DFT results

r2SCAN+D3(BJ) run on Ag3AsSe4 [P-43m], -2.4% biaxial strain in the (111) plane, other dimensions held finished: calculated VBM–CBM gap = 0.0 eV
DFT (LDA) run on Si5CGe4 [#119] finished: mean density of states in a window of roughly ±0.2 eV centred on E_F = 0.052 states/eV per atom
PET-MAD-S 1.6 (machine-learned potential) run on Sr2Lu2Cu2Se3S3 [#8], +1.5% uniaxial strain along [010] finished: atomic volume = 23 Å³ per atom
DFT (r2SCAN) run on Al5NP4 [#44] finished: calculated E_g^dir = 0.894 eV